{"compound": "CaVSiO5", "space_group": "P21/c, no. 14", "method": "HSE06 hybrid DFT", "enthalpy of formation [eV/atom]": -3.0}
{"compound": "Ba3Ni6V2O8(AsO4)4", "space_group": "P1, no. 1", "method": "r2SCAN+U+rVV10", "magnetic moment [μ_B/atom]": 0.0}
{"compound": "BaZr(BO3)2", "space_group": "R-3", "method": "r2SCAN meta-GGA", "self-trapping energy EST of a hole [eV]": 0.74, "position of the hole polaron level relative to the valence band edge [eV]": 2.06, "energy level above the VBM of a hole self-trapped on O [eV]": 2.06}
{"compound": "TiTaSi", "space_group": "Fddd, no. 70", "system": "(101) surface plane", "method": "r2SCAN meta-GGA", "E_vac − EF [eV]": 4.4}
{"compound": "Hf2IrN2", "space_group": "I4/mmm", "method": "r2SCAN meta-GGA", "ρ_calc [g/cc]": 15.55, "energy above the lowest-energy combination of other phases [meV per atom]": 47, "cohesive energy (E_coh) [eV/atom]": 7.45, "DOS(EF) [per eV per atom]": 0.29}
{"compound": "Ti7Nb8FeC16", "space_group": "P-1", "method": "r2SCAN meta-GGA", "shear modulus [GPa]": 199, "modulus of elasticity [GPa]": 481}
{"compound": "Nb3N2", "space_group": "R-3c, no. 167", "system": "(11-20) surface plane", "method": "r2SCAN meta-GGA", "surface energy per unit area [J/m2]": 2.7}
{"compound": "Ti2Si", "space_group": "I4/mcm, no. 140", "system": "(211) surface plane", "method": "DFT (PBEsol)", "surface energy per unit area [J/m2]": 2.4}